AbA-CaC-AbA-stacked MoS2/WS2/WS2 heterotrilayer (bottom layer first), site order bottom to top, uppercase = anion, coherently strained layers | LDA (remark: not checked against measurements) | lattice constant: 3.127 angstrom | potential step (top vacuum minus bottom vacuum): 45.0 mV | out-of-plane dipole moment per unit area P_2D (positive upward): 0.398 pC/m
the reaction HN(CH3)2* → N(CH3)2* + H* on Mo/N-terminated β-Mo2N(001) | harmonic transition-state theory on r2SCAN+rVV10//rev-vdW-DF2 (remark: the same calculation in rev-vdW-DF2 missed its lab check on barriers) | log₁₀ of the forward rate constant kf (s⁻¹) at 200 °C: 4.1 | log₁₀ of the forward rate constant kf (s⁻¹) at 300 °C: 5.7 | log₁₀ of the forward rate constant kf (s⁻¹) at 400 °C: 6.8 | log10 of the backward rate constant in site⁻¹ s⁻¹ at 300 °C and unit coverages: 3.4 | log10 of the reactive sticking probability at 300 °C: 0.0